Computed values

Calculations on orthorhombic ZrGeO4 in Cmmm, orthorhombic (-2.25% biaxial strain in the (010) plane, other dimensions held) with DFT-LDA yield an energy relative to the unstrained cell of 25.29 meV/atom and a mean in-plane stress, positive in tension of -17.34 GPa.

Calculations on NbSiAs in P4/nmm (-3% biaxial strain in the (110) plane, other dimensions held) with MACE-MPA-0 (machine-learned potential) yield an energy relative to the unstrained cell of 46.39 meV/atom and a mean in-plane stress, positive in tension of -16.11 GPa.

With PET-OMat-S (machine-learned potential), we obtain for orthorhombic ordered Si0.5Ge0.5 in Imm2, orthorhombic (-2.4% biaxial strain in the (001) plane, other dimensions held) an energy relative to the unstrained cell of 14.62 meV/atom and a mean in-plane stress, positive in tension of -4.409 GPa.

With DFT (PBEsol), we obtain for Fr2ZnF5 in P4/mmm (+2% uniaxial strain along [110]) an energy relative to the unstrained cell of 0.455 meV/atom and a uniaxial stress, positive in tension of 0.327 GPa.

With PET-OMat-S (machine-learned potential), we obtain for LiScAlBiO6 in R3 (+1.5% uniaxial strain along [1-100]) an energy relative to the unstrained cell of 1.307 meV/atom and a uniaxial stress, positive in tension of 2.450 GPa.

Calculations on orthorhombic Si2Ge3C in Imm2, orthorhombic (+0.5% biaxial strain in the (001) plane) with HSE06 hybrid DFT yield an energy relative to the unstrained cell of 0.550 meV/atom and a mean in-plane stress, positive in tension of 0.985 GPa.

Calculations on BaAl2O4 in P6322 (-1.5% uniaxial strain along [0001]) with DFT (PBEsol) yield an energy relative to the unstrained cell of 2.143 meV/atom and a uniaxial stress, positive in tension of -2.933 GPa.

With DFT-LDA, we obtain for monoclinic Rb2I2BrCl in Cm, monoclinic (+3.38% shear strain between [001] and [010]) an energy relative to the unstrained cell of 1.740 meV/atom and a shear stress of 0.414 GPa.

With r2SCAN meta-GGA, we obtain for tetragonal Hf2GeN4 in I-42d, tetragonal (-1.2% uniaxial strain along [001]) an energy relative to the unstrained cell of 1.466 meV/atom and a uniaxial stress, positive in tension of -3.188 GPa.

Calculations on In4AlP4As in Imm2 (+3% biaxial strain in the (010) plane, other dimensions held) with r2SCAN meta-GGA yield an energy relative to the unstrained cell of 22.11 meV/atom and a mean in-plane stress, positive in tension of 4.406 GPa.

Calculations on tetragonal MgCdPt2In2 in P-4m2, tetragonal (+2% biaxial strain in the (001) plane, other dimensions held) with DFT (PBEsol) (remark: doubtful) yield an energy relative to the unstrained cell of 10.51 meV/atom.

Calculations on orthorhombic MgZnSSe in Pmm2, orthorhombic (+2% biaxial strain in the (001) plane) with DFT (PBEsol) yield an energy relative to the unstrained cell of 3.088 meV/atom and a mean in-plane stress, positive in tension of 1.184 GPa.

Calculations on tetragonal BaAg2Br8 in I422, tetragonal (+1% uniaxial strain along [110]) with PET-MAD-S 1.6 (machine-learned potential) (remark: doubtful: it relaxed to a cell whose proportions differ from the given one's by over 8%) yield an energy relative to the unstrained cell of 0.172 meV/atom and a uniaxial stress, positive in tension of 0.179 GPa.

With GAM, we obtain for orthorhombic Mg3V2O8 in Cmce, orthorhombic (-1% biaxial strain in the (001) plane) an energy relative to the unstrained cell of 1.606 meV/atom and a mean in-plane stress, positive in tension of -2.050 GPa.

Calculations on rhombohedral BaSiF6 in R-3m, rhombohedral (+1% uniaxial strain along [0001]) with r2SCAN meta-GGA yield an energy relative to the unstrained cell of 0.483 meV/atom and a uniaxial stress, positive in tension of 1.166 GPa.

Calculations on Pb4Cd2Se5Te in P-3m1 (+1.5% biaxial strain in the (0001) plane, other dimensions held) with r2SCAN meta-GGA yield an energy relative to the unstrained cell of 4.663 meV/atom and a mean in-plane stress, positive in tension of 1.718 GPa.